When Gd2Co5IrPt4 (Immm) is calculated with HISS (remark: doubtful: the cell isn't fully relaxed), the volume is 17.1 Å³ per atom.

We ran DFT (PBEsol) on CrAu3 (Pm-3m) (remark: not the ground state) and found that its volume is 16.5 Å³ per atom.

When Sr₆Bi₃IBr₂ (No. 12) (under biaxial strain of +1.5% in the (001) plane) is calculated with r2SCAN meta-GGA, the volume is 39.8 Å³ per atom.

We ran PET-OMat-S (machine-learned potential) on Ni5Sn (Cmmm) and found that its volume is 12.2 Å³ per atom.

When Ba₂Y₂LiAg₃ (No. 107) (uniaxial [001] strain of -0.5%) is calculated with MACE-MPA-0 (machine-learned potential), the volume is 29.5 Å³ per atom.

When Ca₂Co₃Au (No. 166) (under biaxial strain of -1% in the (10-10) plane) is calculated with DFT (PBEsol), the volume is 16.0 Å³ per atom.

When Ca₂SrHf₂O₇ (No. 139) is calculated with r2SCAN+D3(BJ), the volume is 13.9 Å³ per atom.

When AuAg2In (Pmmm) is calculated with DFT (PBEsol), the volume is 17.8 Å³ per atom.